Compound; Symmetry; Theory; Result
Nb7Ba8O24; P3m1; r2SCAN meta-GGA; "average Bader volume of Ba 22.1 Å^3; average Bader volume of Nb 9.5 Å^3; average Bader volume of O 13.4 Å^3"
HfCo4Al; F-43m; r2SCAN meta-GGA; "average Bader volume of Hf 13.1 Å^3; average Bader volume of Co 13.4 Å^3; average Bader volume of Al 10.0 Å^3"
RhNi2Ca2; Immm; r2SCAN meta-GGA; "average Bader volume of Ca 13.8 Å^3; average Bader volume of Ni 18.9 Å^3; average Bader volume of Rh 26.2 Å^3"
CuHfSi; Pnma; r2SCAN meta-GGA; "average Bader volume of Hf 13.9 Å^3; average Bader volume of Cu 13.6 Å^3; average Bader volume of Si 17.4 Å^3"